Within GGA-PBEsol, SrCaTi2N4 (space group P4mm) is found to have a volume of 13.7 Å3/atom.